Computed values

r2SCAN+rVV10 predicts that C4H7N3O5S in Cc has a hole effective mass at 12° from the normal to the ab plane of 9.6 mₑ, an effective hole mass parallel to b of 13 mₑ and a mh* (12° from a) of 18 mₑ.

DFT (r2SCAN) gives Bi4Cu3V2O14 in P-1 an effective mass of holes in the c direction of 4.1 mₑ.

r2SCAN+rVV10 predicts that RbKTe2 in P-62m has an in-plane (ab) hole effective mass of 2.5 mₑ and an effective mass of holes in the c direction of 0.71 mₑ.

r2SCAN+rVV10 predicts that Ga(NO2)(NO3)4 in C2 has a mh* (16° from a) of 30 mₑ.

DFT (r2SCAN) gives RbPuP2S7 in P21/c an effective mass of holes in the c direction of 30 mₑ.

DFT (r2SCAN) predicts that Cs2Li2TiO4 in P-1 has a hole mass 9° off the bc-plane normal of 4.0 mₑ, a mh* (11° from c) of 5.5 mₑ and a mh* (3° from b) of 36 mₑ.

r2SCAN+rVV10 gives KPSeS2 in Immm a m*h,a of 0.67 mₑ, an effective mass of holes in the c direction of 1.2 mₑ and an effective hole mass parallel to b of 3.3 mₑ.

DFT (r2SCAN) gives CsScMo2O8 (cesium scandium molybdate) in P-3m1 an in-plane (ab) hole effective mass of 3.3 mₑ and an effective mass of holes in the c direction of 7.7 mₑ.